First-principles data

Within DFT-PBEsol, NiTaP₂ (space group P6₃/mmc, No. 194) is found to have a formation enthalpy of -0.79 eV/atom.
Co₉Al₂Ga (space group Immm, No. 71) was studied in DFT-r2SCAN, where its formation enthalpy equals -0.20 eV/atom.
Within PET-OMAD-S (machine-learned potential), Pt₃Ru₃GeSi₂ (space group P-62m, No. 189) is found to have a formation enthalpy of -0.32 eV/atom.
Mg₆Tl₂N (space group Fm-3m, No. 225) was studied in r2SCAN+D3(BJ), where its formation enthalpy equals -0.31 eV/atom.
Within DFT-r2SCAN, La₂Cu₂GeSn (space group P-6m2, No. 187) is found to have a formation enthalpy of -0.69 eV/atom.
Within N12, CaZnSbH (space group R-3m, No. 166) is found to have a formation enthalpy of -0.37 eV/atom.
Li₃SeO₄F (space group P-43m, No. 215) was studied in DFT-HSE06, where its formation enthalpy equals -1.72 eV/atom.
Within DFT-r2SCAN, BeZn₃Se₂Te₂ (space group Pmm2, No. 25) is found to have a formation enthalpy of -0.66 eV/atom.
Within OFR2, BaYPt₂ (space group P4/mmm, No. 123) is found to have a formation enthalpy of -0.99 eV/atom.
Sc2CoPd (space group P4/mmm) was studied in optB88-vdW, where its formation enthalpy equals -0.70 eV/atom.
Within r2SCAN+D4, ZnHg₃Se₂STe (space group Pm, No. 6) (remark: doubtful: it includes the strain energy of another functional's geometry) is found to have a formation enthalpy of -0.33 eV/atom.
Within DFT-HSE06, TiTaPtAl5 (space group P4/mmm) (remark: doubtful: it includes the strain energy of another functional's geometry) is found to have a formation enthalpy of -0.44 eV/atom.
Zr4N (space group Cmmm) was studied in DFT-r2SCAN, where its formation enthalpy equals -0.80 eV/atom.
Within vdW-DF3-opt2, SrCd₂F₆ (space group P-31m, No. 162) is found to have a formation enthalpy of -2.81 eV/atom.
BaInGe (space group P3m1) was studied in DFT-PBEsol, where its formation enthalpy equals -0.52 eV/atom.
BaPtCuGe₂ (space group I-4m2, No. 119) was studied in optPBE-vdW, where its formation enthalpy equals -0.54 eV/atom.
Ir2B3 (space group P63/mmc) was studied in mBEEF, where its formation enthalpy equals -0.06 eV/atom.
MgPb₂SSe₂ (space group P3m1, No. 156) was studied in DFT-r2SCAN, where its formation enthalpy equals -0.91 eV/atom.
V₂Nb₂MoWP₆ (space group R3, No. 146) was studied in OFR2, where its formation enthalpy equals -0.80 eV/atom.
Within SevenNet-l3i5+D3(BJ) (machine-learned potential), BaCaPF (space group P4/nmm, No. 129) is found to have a formation enthalpy of -2.13 eV/atom.
TaNb6Au (space group Pm-3) was studied in DFT-HSE06, where its formation enthalpy equals -0.08 eV/atom.
HgAl₂Se₄ (space group P-42m, No. 111) was studied in DFT-r2SCAN, where its formation enthalpy equals -0.81 eV/atom.
Within DFT-HSE06, Zr₂WN₃ (space group P-3m1, No. 164) (remark: doubtful: it includes the strain energy of another functional's geometry) is found to have a formation enthalpy of -1.13 eV/atom.
Within DFT-HSE06, WTi₃N₄ (space group P3m1, No. 156) is found to have a formation enthalpy of -1.06 eV/atom.
Within OFR2, ZrHf₂O₆ (space group Cm, No. 8) is found to have a formation enthalpy of -3.49 eV/atom.
Within DFT-PBEsol, ScGeS (space group P4/nmm, No. 129) is found to have a formation enthalpy of -1.29 eV/atom.
Within DFT-PBEsol, BaAu₂InS₄ (space group I222, No. 23) is found to have a formation enthalpy of -0.76 eV/atom.
BaSr₂In₃Sn₃H₃ (space group R3, No. 146) was studied in PET-OMat-S (machine-learned potential), where its formation enthalpy equals -0.40 eV/atom.
CoAuIn₄ (space group P4/mmm, No. 123) was studied in optB88-vdW, where its formation enthalpy equals -0.07 eV/atom.
YGa₃Al₂ (space group P-3m1, No. 164) was studied in DFT-HSE06 (remark: doubtful: it includes the strain energy of another functional's geometry), where its formation enthalpy equals -0.36 eV/atom.
Al₂InGaN₄ (space group Amm2, No. 38) was studied in PET-MAD-S 1.6+D3(BJ) (machine-learned potential), where its formation enthalpy equals -0.99 eV/atom.
CaNiGeSi₂ (space group I4mm, No. 107) was studied in AM05 (remark: doubtful: it includes the strain energy of another functional's geometry), where its formation enthalpy equals -0.53 eV/atom.